formula & case & theory & remark & result \\
\hline
bare AlSb(110) & reaction AsH2C(CH3)3(g) → AsHC(CH3)3* + H* (dissociative adsorption; AsHC(CH3)3 goes to the Al atom and H to the Sb atom) at two bonded surface atoms (bare Al and bare Sb), periodic surface cell, 1.61 nm² & RPBE//r²SCAN+rVV10 & not checked against measurements & adsorption energy before reaction (negative if bound) -0.28 eV; reaction energy (from the separated reactants to the product) 0.23 eV \\
adsorbate-free rutile TiO$_{2}$(110) & reaction H2S → SH* + H* (dissociative adsorption), periodic surface cell, 1.15 nm² & r²SCAN+rVV10 & not checked against measurements; sensitive to the slab's thickness & adsorption energy before reaction (negative if bound) -0.82 eV; reaction energy (from the separated reactants to the product) -1.01 eV \\
amorphous SiO$_{2}$ (4.1 OH/nm²) & etch step (*O)3Si(OH) + HF(g) → (*O)3SiF + H2O(g) (HF replacing OH), starting geometry around one Si atom: Si-O bonds of 1.60, 1.63, 1.64 and 1.64 Å, in a cell of 1.45 nm² & r²SCAN+rVV10 & not checked against measurements; one patch of a glass that a learned potential made; one site of one small amorphous model; the surface is metastable, as it has a lower form & adsorption energy before reaction (negative if bound) -0.66 eV \\
clean GaSb(110) & reaction Ga(CH3)3(g) → Ga(CH3)2* + CH3* (dissociative adsorption; Ga(CH3)2 goes to the Sb atom and CH3 to the Ga atom) at two bonded surface atoms (bare Ga and bare Sb), 1.58 nm² cell & RPBE//r²SCAN+rVV10 & not checked against measurements & adsorption energy before reaction (negative if bound) 0.19 eV; reaction energy (from the separated reactants to the product) -0.04 eV \\